{"formula": "KInSTe", "sg": "Cc, no. 9", "xc": "HSE06", "calculated band gap [eV]": 2.51}
{"formula": "Y₃PTe₂", "sg": "P3̄m1, no. 164", "xc": "PET-OMat-S (machine-learned potential)", "lowest optical phonon at the zone centre (negative if imaginary) [cm⁻¹]": 81.11}